Calculated properties

1. CsMnUTe3 in Cmcm: r²SCAN+rVV10 ΔEf -1.06 eV atom⁻¹
2. KVOF3 in C2/m: r²SCAN+U ΔEf -3.00 eV atom⁻¹
3. CsK2P2 in C2/m: r²SCAN+rVV10 ΔEf -0.48 eV atom⁻¹
4. TaMo15 in Pm-3m: r²SCAN ΔEf -0.04 eV atom⁻¹
5. LiCu3O2 in Ibam: r²SCAN ΔEf -0.91 eV atom⁻¹
6. GdY2PdPt2In3 in Amm2: r²SCAN ΔEf -1.06 eV atom⁻¹
7. Sc3CSe in P21/m: r²SCAN ΔEf -1.04 eV atom⁻¹
8. SrMg2ZnGa in I4mm: r²SCAN ΔEf -0.28 eV atom⁻¹
9. Cs3Ta2Ni3S8 in C2: r²SCAN+rVV10 ΔEf -1.12 eV atom⁻¹
10. ScNi4P2 in P42/mnm: r²SCAN ΔEf -0.86 eV atom⁻¹
11. Cu2Si in I41/amd: r²SCAN ΔEf 0.04 eV atom⁻¹
12. FrAuGa in Cmce: r²SCAN ΔEf -0.32 eV atom⁻¹
13. GaCmI in P-3m1: r²SCAN+rVV10 ΔEf -1.10 eV atom⁻¹
14. FeGa2SnO6 in P1: r²SCAN+U ΔEf -1.92 eV atom⁻¹
15. CdP2 in P21/c: r²SCAN ΔEf -0.19 eV atom⁻¹
16. C18H12B2O4 in P21212: r²SCAN+rVV10 ΔEf -0.29 eV atom⁻¹